Simulation summary

Compound & System & Theory & Remark & Result \\
\hline
a-In–Ga–Zn–O with cation ratio In:Ga:Zn = 2:1:2 & In atom (bonded to 5 O and 1 H; to 5 O without the defect; 2.00 Å from the defect) at an O vacancy holding two H (charge 0; as two H on metals; the missing O was bonded to 1 In, 1 Ga and 1 Zn; nearest metals Ga at 1.7 Å, Zn at 2.1 Å, In at 2.2 Å, Zn at 3.4 Å and Ga at 3.5 Å) & HSE06 on r²SCAN geometries & such values missed their lab check, which had only other elements; a learned potential made the glass & indium-115 quadrupolar coupling C_Q 168 MHz \\
gas-phase dissociative electron attachment e⁻ + AlCl2(iPr-amd) → AlCl2⁻ + iPr-amd & iPr-amd: N,N'-diisopropylacetamidinato & ωB97M-V//ωB97X-D3(BJ) & not checked against measurements & thermodynamic threshold energy at 0 K 3.09 eV \\
gas-phase ligand-exchange reaction MoI4 + SiCl4 → MoClI3 + SiCl3I & - & r²SCAN-D4//ωB97X-D3(BJ) & not checked against measurements & Δ_rH(298 K) 27.4 kJ/mol \\
SiH3N(CH3)2* → N(CH3)2* + SiH3* on Cp-precovered (1.9 nm⁻²) Co/Si-terminated CoSi(100) & 1.56 nm² cell & rev-vdW-DF2 & - & d_TS(N-Si), breaking bond 2.83 Å; rigid-slab imaginary frequency at the first-order saddle point, given as a positive number 224 cm-1; net atomic Bader charges summed over the adsorbate in the transition state -0.57 e; zero-point energy correction to the forward activation energy -0.07 eV \\